orthorhombic VFe2B4 (Immm, #71) | r2SCAN | bulk modulus 243 GPa
orthorhombic Ti3TaC4 (Cmmm, #65) | r2SCAN | energy of formation -0.96 eV/atom
monoclinic CsCr(SO4)2 (C2/m, #12) | HSE06, on the structure from r2SCAN+U | electronic permittivity 2.62
tetragonal Li2ZnSiTe4 (I-42m, #121) | r2SCAN | density 4.44 g/cm³ | energy above competing phases 27 meV/atom | cohesive energy 2.91 eV/atom
monoclinic Sc8C2N3 (C2/m, #12) | r2SCAN | volume 14.8 Å³/atom
monoclinic LiVCl4 (P2/c, #13), temperature: 300 | r2SCAN+rVV10 | share of the heat-carrying phonons' scattering that is by four-phonon collisions at 300 K by the Boltzmann equation in r2SCAN 10.1 % | free path beyond which half of the heat is carried at 300 K by the Boltzmann equation in r2SCAN 17.6 nm
tetragonal Nd5AlSe4 (I4/m, #87) | Meep, on r2SCAN | wire-grid extinction ratio at 365 nm 11.3 dB | wire-grid transmittance at 365 nm 64 %
Ge3Te4 (R-3m) | vdW-DF3-opt2 | density 6.31 g/cm³ | energy above competing phases 30 meV/atom | states at Fermi level 0.62 per eV per atom
tetragonal SrCdBiH (P4/nmm, #129) | r2SCAN+rVV10 | calculated band gap 0.75 eV
rhombohedral ZrTaC2 (R-3m, #166) | r2SCAN | spread of the superconducting gap over the Fermi surface in r2SCAN 31 % | coherence length without defects in r2SCAN 168 nm | London penetration depth without defects in r2SCAN 40 nm | product of λ and the phonons' mean square energy in r2SCAN 1234 meV² | logarithmic mean energy of the phonons that couple in r2SCAN 30.1 meV
Fe13Ge3 (Pm-3m) | r2SCAN | calculated band gap 0.00 eV
HfCrAl (Amm2) | r2SCAN | net moment 0.39 μB/atom
monoclinic HfTi5C3 (C2/m, #12) | r2SCAN | density 6.11 g/cm³ | energy above competing phases 55 meV/atom | cohesive energy 6.55 eV/atom | states at Fermi level 0.60 per eV per atom
monoclinic In6Se7 (P21/m, #11), (101) surface | r2SCAN+rVV10 | surface energy 0.42 J/m2
monoclinic Na6Ca3U2O12 (C2, #5) | r2SCAN | volume 14.2 Å³/atom
Hf2ZrN4 (Cmcm) | r2SCAN with independent particles and HSE06's gap, where absorption reaches 1 per μm (remark: by direct transitions alone, 0.81 eV above the indirect gap) | photon energy at which absorption reaches 1 per μm 1.55 eV